Within r2SCAN+rVV10, the (110) MgIn2SnAs4 surface (space group I-42m) (MgSnAs2 termination above In2As2 and, on the other side, In2As2 termination above MgSnAs2) is found to have an avg. surface energy γs of 0.74 J m⁻² and an average of the principal surface stresses (mean of both faces, tension positive) of 0.5 N/m.

Within r2SCAN, a single tungsten impurity atom in L10 CoPt (remark: it replaces Co; with a chemical potential of -0.1 eV for the replaced atom) is found to have an impurity solution energy relative to its pure element of -0.36 eV.

Within r2SCAN+rVV10 with HSE06 band edges, the point defect S_As in SrAs (space group P-62m) (4h (1/3, 2/3, z) site with z = 0.21) (remark: further charges may be stable) is found to have a (0/-1) acceptor level above the valence band of 0.21 eV and a (0/-1) acceptor level below the conduction band of 0.45 eV.

The point defect Sc_Ta in wolframite-type ScTaO4 was studied in r2SCAN with HSE06 band edges (remark: further charges may be stable), where its ZPL energy for electron capture by the -1 charge state equals 4.28 eV, its relaxation energy E_rel (electron capture, initial charge -1) equals 1.17 eV, its avg. phonon energy (e⁻ capture at q = -1) equals 58 meV, its lower limit on the Huang–Rhys factor for electron capture by a center of charge -1 equals 20.3, its classical activation energy for non-radiative electron capture by a centre of charge -1 equals 2.06 eV and its peak photon energy emitted if electron capture by the -1 charge state is radiative equals 3.11 eV.

Within HSE06, the (100) surface of Ba3Zr2MoO9 (space group C2/m) (ending in half a plane of O over BaZrO, from the bulk band edges) is found to have a conduction band minimum below the vacuum level of 3.65 eV.

The (110) surface of Pu2Pt2In (space group P4/mbm) (ending in half a plane of Pu over Pt) was studied in r2SCAN, where its electron work function equals 3.17 eV.

Within r2SCAN, the (210) NbCoAs surface (space group Pnma) (As termination above Nb) is found to have an electron work function of 4.31 eV.

Within r2SCAN, the (111) ZrCuGa2 surface (space group P4/mmm) (ZrCuGa2 termination above ZrCuGa2) is found to have a vertical relaxation of surface gallium (negative towards the centre of the slab) of 0.09 angstrom, a vertical relaxation of surface zirconium (negative towards the centre of the slab) of -0.10 angstrom and a vertical relaxation of surface copper (negative towards the centre of the slab) of -0.10 angstrom.

A disordered solid solution of Mg0.75Cd0.25SiAs2 (space group I-42d) was studied in HSE06, where its energy gap Eg from the VBM to the CB valley at k ≈ (0.13, 0, 1) equals 2.07 eV.

Within r2SCAN, Mg on Hf's site next to interstitial H in HfO2 (space group Pca21) is found to have an association energy (energy released on pairing) for Mg_Hf′′ + H_i^{•} ⇌ (Mg_Hf-H_i)′ of 0.85 eV and an association energy (energy released on pairing) for Mg_Hf′′ + H_i′ ⇌ (Mg_Hf-H_i)′′′ of -0.04 eV.

The (100) surface of HfCuGe (space group Pnma) (ending in Hf over Cu) was studied in r2SCAN, where its vertical relaxation of surface hafnium (negative towards the centre of the slab) equals -0.32 angstrom.

Within r2SCAN with HSE06 band edges, the point defect S_Se in ullmannite-type IrSbSe (space group P213) (at the chemical potential limit most favorable to the defect) is found to have a ΔEf(q = 0) with the Fermi energy at the VBM of 0.10 eV.

the (10-11) Co4GaGe3 surface (space group R3) (CoGe termination above Ge) was studied in r2SCAN, where its electron work function equals 4.57 eV.

Within r2SCAN, the (10-10) surface of MgMoN2 (space group P63/mmc) (ending in Mo (out of MoN2) over 2 N (out of MoN2) and 2 Mg, from the bulk band edges) is found to have a conduction band minimum below the vacuum level of 2.18 eV.

The (001) surface of GdAu2Si2 (space group I4/mmm) (ending in half a plane of Gd over Si) was studied in r2SCAN, where its electron work function equals 3.21 eV.

Within r2SCAN with HSE06 band edges, S vacancy in BaBiBS4 (space group C2/m) (site 4i at 0.34 0 0.95, in the growth that favours it most) is found to have a defect formation energy at mid-gap of 0.75 eV.